Simulation summary

We ran optB88-vdW on a neutral Al-site vacancy (VAl) (site 4 of 4) in Al4Ga2InN7 (space group R3m, No. 160) (42-atom cell, from the pure elements) (remark: doubtful: it includes the strain energy of another functional's geometry) and found that its formation enthalpy is 9.37 eV.

When neutral interstitial Ge (Ge_i) in Ge3SSeTe (space group Cm, No. 8) (24-atom cell, from the pure elements) is calculated with AM05 (remark: doubtful: it includes the strain energy of another functional's geometry), the formation enthalpy is 2.23 eV.

When a neutral Pb-on-S antisite (site 1 of 3) in Pb8S7Se (space group Cmmm) (32-atom cell, from the pure elements) is calculated with PET-OMat-S (machine-learned potential), the formation enthalpy is 2.97 eV.

When a neutral Zr-site vacancy (VZr) in CoZrScSi2 (space group C2/m, No. 12) (30-atom cell, from the pure elements) is calculated with PBEsol, the formation enthalpy is 4.25 eV.

We ran PET-OMat-S (machine-learned potential) on a neutral Ru-site vacancy (VRu) (8-fold site) in AlCuRu4Mo2 (space group R-3m, No. 166) (32-atom cell, from the pure elements) and found that its formation enthalpy is 1.60 eV.

When a neutral Mg vacancy (next to 7 Mg and 3 Pd) in SrMg9Pd3 (space group P-1) (26-atom cell, from the pure elements) is calculated with r2SCAN (remark: doubtful: it includes the strain energy of another functional's geometry), the formation enthalpy is 1.14 eV.

We ran SevenNet-l3i5 (machine-learned potential) on a neutral Te-site vacancy (VTe) (4-fold site) in Cs2Te3 (space group Immm, No. 71) (35-atom cell, Cs-rich) and found that its formation enthalpy is -0.61 eV.

We ran r2SCAN on a neutral Ba-site vacancy (VBa) (18-fold site) in Ga2In3Ba3 (space group P6_3/mmc, No. 194) (32-atom cell, from the pure elements) and found that its formation enthalpy is 1.88 eV.

When a neutral Zr-on-Ru antisite in Zr2RuGe2 (space group P4/mbm) (30-atom cell, from the pure elements) is calculated with r2SCAN, the formation enthalpy is 1.78 eV.

We ran PET-OMat-S (machine-learned potential) on a neutral Zr-site vacancy (VZr) in ZrCaLi2As4 (space group P4mm, No. 99) (32-atom cell, from the pure elements) and found that its formation enthalpy is 4.33 eV.

When a neutral Ge interstitial in Ge5Si2C (space group Cmm2) (32-atom cell, from the pure elements) is calculated with HSE06 (remark: doubtful: it includes the strain energy of another functional's geometry), the formation enthalpy is 2.46 eV.

When a neutral S-site vacancy (VS) (site 1 of 2) in a sheet of ZrS2Br2 (30-atom cell, from the pure elements) is calculated with PBEsol, the formation enthalpy is 0.48 eV.

When neutral C at an interstitial site (C_i) in GaZnCuY3Mg3 (space group P3, No. 143) (27-atom cell, from the pure elements) is calculated with LDA (remark: doubtful: it includes the strain energy of another functional's geometry), the formation enthalpy is 0.27 eV.

When a neutral Rh vacancy (site 2 of 3) in Y4Rh3Pd (space group P4/mmm) (32-atom cell, from the pure elements) is calculated with PBEsol, the formation enthalpy is 1.73 eV.

We ran BEEF-vdW on a neutral Zn-site vacancy (VZn) (12-fold site) in AlZn2Au2 (space group P2/c, No. 13) (30-atom cell, from the pure elements) (remark: doubtful) and found that its formation enthalpy is 0.59 eV.

When neutral As on the Al site (AsAl) (site 2 of 2) in ordered In0.375Ga0.25Al0.375As (space group P222, No. 16) (32-atom cell, from the pure elements) is calculated with r2SCAN, the formation enthalpy is 2.69 eV.